Simulation summary

Task: estimate the r2SCAN on r2SCAN+rVV10 geometries result for a Ge atom (in GeH3; bonded to 3 H, and to N of the surface) of reacted GeH4 (split into GeH3 (on N and Si) and H (on Si)) on pristine β-Si₃N₄(0001) (coverage 0.67 per nm²) (remark: the surface is metastable, as it has a lower form; other products may be lower).
Answer: Q_Bader of Ge (ground state) 1.54 e, q_Bader(Ge) with the core hole (hole charge included) 1.54 e and Bader electron gain ΔN of the adsorbate in response to core ionization (overestimates the transferred charge) 0.48

Task: estimate the RPBE//r2SCAN+rVV10 result for the etch step (*O)SiF3 + CH3F(g) → *OCH3 + SiF4(g) (CH3F breaking the last Si-O back bond; once the site has reacted with 1 HF) on OH-terminated α-quartz SiO₂(0001) (geminal silanols, 9.7 OH/nm²) (1.44 nm² cell) (remark: r2SCAN+rVV10 missed its lab check on barriers; other bonds change too).
Answer: reaction barrier measured from the adsorbed initial state 4.65 eV, transition-state energy minus the sum of the isolated reactant energies 4.61 eV and reverse activation energy relative to the adsorbed products 4.57 eV

Task: estimate the LAK on r2SCAN geometries result for an O atom (bonded to 3 Ga; 2.82 Å from the defect) at interstitial H (charge +1; as a hydroxyl; nearest metals Ga at 2.4 Å, Ga at 2.7 Å, Ga at 3.1 Å, Ga at 3.3 Å and Ga at 3.3 Å) in amorphous-phase Ga₂O₃ (remark: such values missed their lab check; a learned potential made the glass).
Answer: electric quadrupole coupling constant C_Q of the O-17 nucleus 5.90 MHz

Q: What does r2SCAN with half a core hole give for an O atom (neighbours In at 2.05 Å (which has 4 O), In at 2.19 Å (5 O), In at 2.22 Å (6 O)) in a-InGaO (In:Ga = 1:1) (defect-free, quenched sample 6, 1 eV broadening, energy scale calibrated to ZnO's measured peak) (remark: not checked against measurements; a learned potential made the glass)?
A: The O K-edge XAS peak cross-section (1st of 4 peaks) is 0.95 Mb, the oxygen K-edge photoabsorption cross section at peak 2 of 4 is 0.91 Mb, the σ_abs at the 3rd of 4 O K-edge peaks is 1.03 Mb and the oxygen K-edge X-ray absorption cross section at peak 4 of 4 is 0.44 Mb.

Task: estimate the DFT-r2SCAN result for a nearest-neighbor Oᵢ–P_{Si} pair in 4H-carborundum (4H polytype, charge -1, Cs symmetry, atom: the defect's O, with 1 P and 3 Si as neighbours).
Answer: on-site IFC along the stiffest principal axis (rest of the lattice fixed) 25.2 eV/Å², on-site force constant along the intermediate principal axis (all other atoms fixed) 22.4 eV/Å² and lowest eigenvalue of the single-atom Hessian (all other atoms frozen) 21.9 eV/Å²

Task: estimate the binary-encounter-Bethe (BEB) theory on G0W0 levels//ωB97X-D3(BJ) result for gaseous GaMe(nBu) (name: butyl(methyl)gallium) (remark: not checked against measurements).
Answer: E(σ_max) for electron-impact ionization 70 eV

Task: estimate the PBEsol ΔSCF on r2SCAN+rVV10 geometries result for an O atom (bonded to C, and to Ti of the surface) of intact adsorbed acetylacetone (enol) on fluorinated anatase TiO₂ (101), terminal F density 5.2 nm⁻², bridging F density 5.2 nm⁻² (coverage 0.86 per nm²) (remark: its lab check passed, but had no case like this; a bond of the surface opens).
Answer: binding energy Eb of the oxygen 1s level with respect to the vacuum level of the surface without adsorbates (calibrated to one measured line) 538.51 eV and XPS chemical shift of O 1s from the substrate component 1.25 eV

Q: What does r2SCAN+rVV10 give for substitutional Y–Se vacancy complex, with Y at the Mo site, in freestanding monolayer 2H-MoSe₂ (remark: not checked against measurements)?
A: The formation energy when neutral (from hcp Y, bcc Mo and solid Se) is 2.23 eV.

Task: estimate the optB88-vdW//rev-vdW-DF2 result for the elementary step Rh(CH₂CHCH₂)(CO)₂* + O* → Rh(CH₂CHCH₂)(CO)* + CO₂* on Rh(100) (remark: the same calculation in rev-vdW-DF2 missed its lab check; the saddle is only one stage's, and another may be higher; DFT didn't follow the whole path).
Answer: Ea relative to separately adsorbed reactants 1.07 eV

Task: estimate the rev-vdW-DF2 result for Ir(EtCp)(cod) adsorbed on Ir(211) precovered with 1.1 (EtCp) per nm² (1.82 nm² cell, cod: 1,5-cyclooctadiene) (remark: the layer rearranges into a higher form than its reference, and a lower one may exist; an adsorbate's ring lies on the surface, and has nearly left its metal; the search may have missed a lower arrangement of the layer).
Answer: sum of net atomic Bader charges over the adsorbate -0.34 e, adsorption-induced work function shift Δφ -0.60 eV and upper end of the adsorbate's harmonic vibrational spectrum 3026 cm⁻¹

Q: What does r2SCAN on HSE06 geometries give for a nearest-neighbor N_{O}–Ga_{In} pair in bixbyite indium sesquioxide (charge +3, spin 1, on the In site with 6 O at a mean 2.19 Å, about C1 symmetry, nucleus: In with 5 O at 2.09 to 2.17 Å, 2.87 Å from the atom with the most spin) (remark: the ground state is unsure)?
A: The CQ(¹¹⁵In) is 223 MHz and the Voronoi spin population of the atom is 0.009 electrons.

Q: What does DFT-r2SCAN give for a-SiOₓ, x = 1.75, with a single Mo interstitial (charge 0, mean over cells' lowest sites) (remark: the glass is a bond-switching model)?
A: The total spin moment M_tot is 4 Bohr magnetons.